DFT results

crystal	space group	system	experiment	theory	remark	result
ordered CsAuBr₁.₅Cl₁.₅	Fmm2	-2.4% isotropic strain within the (100) plane	-	PBE	doubtful	smallest first-neighbour distance of gold 2.362 angstrom; longest Au–X distance (X = first-shell neighbor) 2.544 angstrom; strain component in the direction normal to (100) 1.643 %
BaAl₄Si₃	P4/mmm	at the lattice parameters of BaMg₄Si₃	-	SevenNet-l3i5 (machine-learned potential)	-	bulk modulus 22 GPa
beta-GaS	P6₃/mmc	+2% isotropic strain within the (0001) plane	-	PBE+D3(BJ)	-	lowest optical phonon frequency at Γ (imaginary shown as negative) 23.59 cm⁻¹
MoPdGe	P-62m	-1.5% biaxial strain in the (10-10) plane	-	PBE	-	mean atomic volume 15 Å^3/atom
ZrO₂	P4₂/nmc	under uniaxial strain of -1.6% in the [100] direction	unstrained ZrO2 (tetragonal, P42/nmc): static permittivity 26 (ceramic, 298 K, at 100 kHz)	PBEsol	-	static dielectric constant ε_0 55
W₂CoGa	Fm3̄m	-	-	PET-OMat-S (machine-learned potential)	-	C11 121.4 GPa; C12 294.4 GPa; C44 82.18 GPa
SnCdSi₂O₆	C2/c	-	-	HSE06@PBE	-	computed lowest direct band-gap energy E_dir 4.191 eV
AuBiS2	Amm2	-	-	PET-OMat-S (machine-learned potential)	-	E_f 0.0 eV per atom
SiSn	Fmmm	-	-	PBEsol	-	lowest optical phonon frequency at Γ (imaginary shown as negative) 38.56 cm⁻¹
FeCoB₂	I4̄m2	-	-	AM05	-	net spin moment 0.4 Bohr magnetons per atom
Pb₃C₂Ge	P3m1	-	-	LDA	-	mean atomic volume 22 Å^3/atom
WSO₆	P4/mmm	-	-	PET-OMat-S (machine-learned potential)	without LO-TO splitting	highest-frequency Γ mode without LO–TO splitting 814 cm⁻¹